Calculated properties

NiCoO2 (space group R-3m) by r2SCAN+U → overpotential for the oxygen evolution reaction (OER) 0.59 V, ΔG(OH* → O*) 1.82 eV, ΔG_OH* 1.43 eV, distance of the descriptor ΔG(*O) − ΔG(*OH) from 1.6 eV 0.22 eV
NbV2O6 (space group Pc) by r2SCAN+U → overpotential for the oxygen evolution reaction (OER) 1.34 V, ΔG(OH* → O*) 0.61 eV, ΔG_OH* 0.44 eV, distance of the descriptor ΔG(*O) − ΔG(*OH) from 1.6 eV 0.99 eV
Sr3PtHfTiO9 (space group P21/c) by DFT-r2SCAN → overpotential for the oxygen evolution reaction (OER) 0.44 V, ΔG(OH* → O*) 1.67 eV, ΔG_OH* 0.40 eV, distance of the descriptor ΔG(*O) − ΔG(*OH) from 1.6 eV 0.07 eV
high-pressure vanadyl pyrophosphate by r2SCAN+U → overpotential for the oxygen evolution reaction (OER) 1.18 V, ΔG(OH* → O*) 0.87 eV, ΔG_OH* 0.76 eV, distance of the descriptor ΔG(*O) − ΔG(*OH) from 1.6 eV 0.73 eV
CrNbMo2O10 (space group P21/m) by r2SCAN+U → overpotential for the oxygen evolution reaction (OER) 0.25 V, ΔG(OH* → O*) 1.31 eV, ΔG_OH* 1.48 eV
Ba2AgO3 (space group Pbcm) by DFT-r2SCAN → overpotential for the oxygen evolution reaction (OER) 0.72 V, ΔG(OH* → O*) 1.31 eV, ΔG_OH* 0.47 eV, distance of the descriptor ΔG(*O) − ΔG(*OH) from 1.6 eV 0.29 eV
Fe5RhB2O12 (space group P21/m) by r2SCAN+U → overpotential for the oxygen evolution reaction (OER) 1.04 V, ΔG(OH* → O*) 2.27 eV, ΔG_OH* 1.35 eV
TiV2O6 (space group P42/mnm) by r2SCAN+U → overpotential for the oxygen evolution reaction (OER) 0.66 V, ΔG(OH* → O*) 1.53 eV, ΔG_OH* 0.57 eV, distance of the descriptor ΔG(*O) − ΔG(*OH) from 1.6 eV 0.07 eV
La2CoSnO6 (space group P21/c) by r2SCAN+U → overpotential for the oxygen evolution reaction (OER) 0.50 V, ΔG(OH* → O*) 1.73 eV, ΔG_OH* 0.66 eV, distance of the descriptor ΔG(*O) − ΔG(*OH) from 1.6 eV 0.13 eV
lithium manganese silicate (Li2MnSiO4) (space group Pmn21), face: (1 1 0) by r2SCAN+U → overpotential for the oxygen evolution reaction (OER) 0.61 V, ΔG(OH* → O*) 1.84 eV, ΔG_OH* 0.43 eV
LaMoO5 (space group P-1), face: (0 -1 1) by DFT-r2SCAN → overpotential for the oxygen evolution reaction (OER) 0.90 V, ΔG(OH* → O*) 2.13 eV, ΔG_OH* 1.34 eV
Cm2MoO6 (space group C2/c) by r2SCAN+U → overpotential for the oxygen evolution reaction (OER) 1.33 V, ΔG(OH* → O*) 0.84 eV, ΔG_OH* -0.55 eV, distance of the descriptor ΔG(*O) − ΔG(*OH) from 1.6 eV 0.76 eV
Ba2CoWO6 (space group Fm-3m) by r2SCAN+U → overpotential for the oxygen evolution reaction (OER) 0.52 V, ΔG(OH* → O*) 1.66 eV, ΔG_OH* 0.13 eV, distance of the descriptor ΔG(*O) − ΔG(*OH) from 1.6 eV 0.06 eV
Na2La2Ag(BO3)3 (space group Amm2) by DFT-r2SCAN → overpotential for the oxygen evolution reaction (OER) 0.58 V, ΔG(OH* → O*) 1.17 eV, ΔG_OH* 1.81 eV, distance of the descriptor ΔG(*O) − ΔG(*OH) from 1.6 eV 0.43 eV
Ni10Co5O16 (space group R-3m) by r2SCAN+U → overpotential for the oxygen evolution reaction (OER) 0.63 V, ΔG(OH* → O*) 1.86 eV, ΔG_OH* 1.40 eV
Ge2VO6 (space group P42/mnm), face: (1 0 0) by r2SCAN+U → overpotential for the oxygen evolution reaction (OER) 0.92 V, ΔG(OH* → O*) 1.08 eV, ΔG_OH* 0.63 eV
iron tungstate (FeWO4) (space group P-1), u: Fe 0 by r2SCAN+U with 0 eV on Fe → overpotential for the oxygen evolution reaction (OER) 0.51 V, ΔG(OH* → O*) 1.74 eV, ΔG_OH* 0.24 eV
double perovskite strontium yttrium ruthenate by DFT-r2SCAN → overpotential for the oxygen evolution reaction (OER) 0.62 V, ΔG(OH* → O*) 1.52 eV, ΔG_OH* 0.38 eV, distance of the descriptor ΔG(*O) − ΔG(*OH) from 1.6 eV 0.08 eV
nickel chromite (NiCr2O4) (space group Imma) by r2SCAN+U → overpotential for the oxygen evolution reaction (OER) 0.78 V, ΔG(OH* → O*) 2.01 eV, ΔG_OH* 0.63 eV
Ba6Mg2MnHfMo2O18 (space group I4/mmm) by r2SCAN+U → overpotential for the oxygen evolution reaction (OER) 0.63 V, ΔG(OH* → O*) 1.76 eV, ΔG_OH* 1.68 eV, distance of the descriptor ΔG(*O) − ΔG(*OH) from 1.6 eV 0.16 eV